Computed values

Crystal & Symmetry & Case & Method & Remark & Result \\
\hline
an O vacancy near the interface of Al2O3 on 4H-SiC(0001) & - & 0.8 Å into the amorphous Al2O3 from interface 1, the Si face, (0001), of 4H-SiC against Al2O3 & HSE06 & one site in one model; shallow levels aren't counted; includes a wider rearrangement of the stack; a lower structure may be missing & stable charge state at the VBM of 4H-SiC 2 e; stable charge state for EF at the 4H-SiC conduction band minimum 0.00 e \\
monoclinic ZrO2 & - & N–Ti complex (N_O–Ti_Zr), charge +3, at a 3-fold site of O, C1 symmetry, local vibrational mode: the only one & PBEsol at r²SCAN's lattice & its lab check passed, but had no case like this & mode frequency (harmonic) 925 cm-1 \\
amorphous In-Zn-O with In:Zn = 2:1 & - & Zn atom (bonded to 4 O; 3.36 Å from the defect) at interstitial H (charge +1; as a hydroxyl; nearest metals Zn at 2.4 Å, In at 2.8 Å, In at 2.8 Å, In at 2.9 Å and In at 3.2 Å) & LAK on r²SCAN geometries & such values missed their lab check; a learned potential made the glass & ⁶⁷Zn C_Q -15.7 MHz \\
AlMe2(OiPr) adsorbed on Ge(100)-(2×1), with one OH and one H on each dimer, and every OH on the same side of the row & - & adsorbed as the whole molecule, 0.78 per square nanometre & ωB97M-V//r²SCAN+rVV10 & not checked against measurements; counts from the monomer, though the vapour can be largely dimers & adsorption energy (negative if bound) -1.97 eV \\
α-cristobalite SiO2(101) slab with single (Q3) silanols at a coverage of 4.9 nm⁻² & - & C atom (in CH4Al; bonded to 3 H and Al) of the adsorbed product of the step O-AlMe(OiPr)* → O-AlHMe* + Me2C=O (earlier: AlMe2(OiPr) monomer binds at O-H and loses Me as CH4), coverage 0.61 × 10¹⁴ cm⁻² & r²SCAN+rVV10 & the product may have lower forms & d_min(C–H) 1.09 Å; longest C-H bond distance 1.10 Å; carbon–aluminum bond length 1.94 Å; vertical offset Δz from the highest non-H atom of the pre-adsorption surface 2.3 Å \\
amorphous Ga-Zn-O with Ga:Zn = 1:2 & - & Zn atom (bonded to 4 O at 1.90 to 2.10 Å), quenched, defect-free, sample ID 7 & HSE06 on r²SCAN geometries & such values missed their lab check; a learned potential made the glass; the sign means little, as η is near 1 & ⁶⁷Zn C_Q -20.0 MHz \\
amorphous In-Zn-O with In:Zn = 5:1 & - & In atom (bonded to 5 O; 2.74 Å from the defect) at an O vacancy holding two H (charge +2; as one H on metal and a hydroxyl; the missing O was bonded to 3 In; nearest metals In at 2.0 Å, In at 2.1 Å, In at 2.3 Å, Zn at 3.4 Å and In at 3.6 Å) & HSE06 on r²SCAN geometries & such values missed their lab check, which had only other elements; a learned potential made the glass & ¹¹⁵In quadrupole coupling C_Q (eQV_zz/h) -141 MHz \\
clean TiN(100) & - & C atom (bonded to H, 2 C and Ru; one of 5 alike) of intact adsorbed (benzene)(1,3-cyclohexadiene)ruthenium, coverage 0.86 × 10¹⁴ cm⁻² & RPBE ΔSCF on r²SCAN+rVV10 geometries & not checked against measurements; partly dissociated, with a bond stretched by over 18% & core-level C 1s binding-energy shift (relative to C bonded to H, 2 C and Ru in gaseous Ru(C6H6)(chd), a weighted mean over 9 such atoms, after adding the adsorbate-free surface's work function) -2.57 eV \\
slab model of the tetragonal ZrO2 (101) surface (P42/nmc, free-standing, 6 cation layers) & - & clean film indexed on a 3.6 × 3.6 × 5.2 Å cell, 1 Hf_Zr per 45 Å² surface supercell, dopants in the outer cation layer & r²SCAN+rVV10 & not checked against measurements & mean Hf ECoN 6.0; average Hf bond length 2.143 Å; average atoms-in-molecules (AIM) charge on hafnium 2.64 e; mean change in the vectors of bonds distant from the dopant sites 0.01 Å \\
ZrSiO4 & I41/amd, No. 141 & N–N complex (N_O–N_O), charge -1, spin 1/2, about C1 symmetry, nucleus: Zr with 2 N at 2.04 to 2.26 Å and 6 O at 2.17 to 2.38 Å, 2.26 Å from the atom with the most spin & HSE06 & this charge is never the stable one; the isotropic part is numerically unsure by about 3 MHz; the isotropic part lacks core polarization & zirconium-91 principal hyperfine coupling (smallest in magnitude) 9.52 MHz; A(⁹¹Zr) principal value (middle in magnitude) 10.1 MHz; A(⁹¹Zr) principal value (largest in magnitude) 11.3 MHz \\
Cu & Fm-3m, No. 225 & random substitution of copper by titanium, concentration of 5.8 per 100 host sites & r²SCAN on PBEsol geometries & - & approximate relative contribution of copper to the PDOS at EF 73 %; approximate relative contribution of titanium to the PDOS at EF 27 % \\
gas-phase ligand-exchange reaction PtHCl(CO)2 + BH3 → PtH2(CO)2 + BH2Cl & - & - & ωB97M-V//ωB97X-D3(BJ) & not checked against measurements & reaction enthalpy ΔHr (298 K) -57.2 kJ/mol; reaction free energy ΔG at 100 °C and 1 bar -61.7 kJ/mol; reaction free energy ΔG at 200 °C and 1 bar -63.2 kJ/mol; reaction free energy ΔG at 300 °C and 1 bar -64.7 kJ/mol; reaction free energy ΔG at 400 °C and 1 bar -66.3 kJ/mol \\
bare (111)-oriented Ir & - & band of the in-plane vibration of H bonded to three Ir (the 2nd highest in wavenumber of 3 such; one mode per cell) at the reacting site after the step SiH3* → SiH2* + H* (earlier: SiH4 dissociates at its bond to H), 1.0 nm² supercell & r²SCAN+rVV10 & not checked against measurements; one H had left the Si atom beforehand, which the equation doesn't show; the product may have lower forms & IR intensity per cell with the field normal to the surface 0.1 km/mol \\
bare (110)-oriented W & - & band of the antisymmetric C-H stretch of CH3 bonded to C (the higher in wavenumber of 2 such; 2 modes per cell) at the reacting site after the step Ru(dmbd)(CO)3 → Ru(dmbd)(CO)2* + CO* (dmbd = 2,3-dimethylbutadiene), 1.1 nm² supercell & rev-vdW-DF2 & such values missed their lab check in r2SCAN+rVV10; the product may have lower forms & ω_harm (intensity-weighted mean) 3042 cm-1 \\
HfO2 in the antipolar Pbca structure, dual-substituted on the cation sublattice with 6.25% La and 6.25% Nb & - & epitaxially strained to the (001) plane of the polar phase at +2% biaxial strain, in its own lowest-energy orientation, single Hf28La2Nb2O64 SQS & r²SCAN+rVV10 & not checked against measurements & film energy relative to the polar orthorhombic phase (Pca2_1) film -18.6 meV per formula unit \\
dimerized Si(100)-(2×1) with one terminal Si-H bond per dimer atom & - & etch step H(g) → H (on the site's neighbour Si), with the surface's Si-Si parted (the first reaction of H• near the Si-Si back bond of (*Si)2(*SiH)SiH; biaxially strained by -2%), 1.14 nm² supercell & HSE06-D3(BJ)//r²SCAN+rVV10 with a ωB97M-V cluster correction & not checked against measurements & ΔE (separated reactants → product) -0.94 eV \\